First-principles data

* cubic KCdF3 (Pm-3m): hybrid DFT (HSE06) calculated smallest direct gap 6.833 eV
* W₆NiGa (#200), under biaxial strain of +2.4% in the (110) plane: hybrid DFT (HSE06) calculated band gap 0.0 eV
* In₂Ga₂Te₃S (#65): PET-OMAD-S (machine-learned potential) formation enthalpy -0.3 eV atom⁻¹
* Pb4SSeTe2 (Imma): DFT (r2SCAN) calculated smallest direct gap 0.852 eV
* ZnGa₃ (#123), uniaxial strain ∥ [110]: +1.5%: DFT-PBEsol DOS near EF (about ±0.2 eV) 0.398 states/eV per atom, mean Fermi speed 11.91 10⁵ m/s, uniaxial tensile stress (negative in compression) 1.107 GPa
* Na₂PbI₄ (#10): B1WC (remark: doubtful: it includes the strain energy of another functional's geometry) relative energy vs. Cmmm ordering 40.65 meV per atom
* C₃H₁₂AlN (#160), under 3 GPa: HSE06+D3 calculated band gap 6.8 eV
* MnCu₃Zn₄ (#123): MS1 calculated band gap 0.0 eV
* Ba₂PH (#129): evGW0@r²SCAN calculated band gap 1.4 eV
* Sn₂As₂Te₅ (#164), under biaxial strain of -1% in the (0001) plane: r²SCAN+rVV10 volume 30 A^3/atom
* La₂Cd₂Ge (#63), uniaxial strain ∥ [100]: +1.5%: vdW-DF2 DOS near EF (about ±0.2 eV) 0.940 states/eV per atom
* SrCuTeF (#129): DFT-PBEsol volume 20 A^3/atom